When Rh8Cu (I4/mmm) is calculated with TM (remark: doubtful: it includes the strain energy of another functional's geometry), the formation energy per atom is 0.06 eV per atom. When CsY2TlTe4 (P-6m2) is calculated with GGA-PBEsol, the volume per atom is 35.2 A^3/atom. We ran PET-OMAD-S (machine-learned potential) on Sn3Si2GeN8 (Cm) and found that its volume per atom is 11.0 A^3/atom. We ran vdW-DF-cx on CoPtNi2Si4 (Pm) and found that its electronic DOS in a window of about ±0.2 eV centered on the Fermi energy is 0.282 states/eV per atom.